## SrCaZnSbAs(1 3 0) slab (space group Cmc21), Ca-terminated, with Zn beneath
r2SCAN+rVV10 results
outer atoms move out from slab middle (Ca): -0.14 Å

## Sr7Zr(BO3)6 (space group R-3), substitutional N on the O site, 18f site at (0.04, 0.16, 0.38), most favorable growth conditions for the defect
r2SCAN with HSE06 band edges results
formation energy with Fermi level at valence band top (charge +1): 1.88 eV
formation energy with Fermi level at valence band top (charge 0): 2.50 eV
formation energy with Fermi level at valence band top (charge -1): 4.76 eV

## β-trisilicon tetranitride, complex formed by substitutional Hf on the Si site and substitutional P on the Si site
r²SCAN results
lowest energy found relative to the nearest pair (charge +1, 3.89 Å apart): 0.39 eV

## lanthanum tin sulfide La2SnS5 (space group Pbam), missing La atom
r2SCAN with HSE06 band edges results
transition level above valence band (+1/-1): 0.25 eV
transition level below conduction band (+1/-1): 0.35 eV

## CsAsSe2 (space group Pbca), substitutional Sn on the As site
r2SCAN+rVV10 with HSE06 band edges results
remark: further charges may be stable
transition level above valence band (0/-1): 0.85 eV
transition level below conduction band (0/-1): 1.15 eV

## NaCaSiO3(OH) (space group P21), missing O atom, position 2a, x/a = 0.29, y/b = 0.69, z/c = 0.29
DD-RSH-CAM results
remark: further charges may be stable
transition level above valence band (+2/0): 4.09 eV
transition level below conduction band (+2/0): 4.68 eV

## bismuth oxide Bi4O7 (space group P-1), (1 1 0)-oriented surface, Bi-terminated, with O beneath, from the bulk band edges
HSE results
ionization energy: 5.54 eV

## Y6RhSb2 (space group P-62m), (0001) surface, ending in Y3Sb2 over Y3Rh
r2SCAN+rVV10 results
work function: 3.32 eV

## stibnite-type bismuth trisulfide
r2SCAN+rVV10 results
theoretical least direct gap with spin-orbit coupling: 1.16 eV
observed: Bi2S3 (Pnma): smallest direct gap 1.7 eV (electrodeposited film)

## C8H40N4O16P4(0 0 1) slab (space group P21/c), terminated by H (out of HO), with H, C (out of CH2O), 2 H, H (out of HN), a half layer of C, N (out of HN), 2 H, H2O (out of CH2O), O, O (out of HO) and O beneath, from the bulk band edges
HSE results
ionization energy: 6.58 eV

## magnesium mercury sulfide Mg3HgS4 (space group P-43m), (2 1 0)-oriented surface, terminated by a half layer of Mg, with S beneath, from the bulk band edges
r²SCAN results
electron affinity: 4.03 eV

## mercury cadmium oxide HgCdO2 (space group R-3m), (10-14)-oriented surface, O-terminated, with HgCd beneath
r²SCAN results
filled surface states above valence top: 0.54 eV
tensile surface stress averaged over directions: 0.0 N/m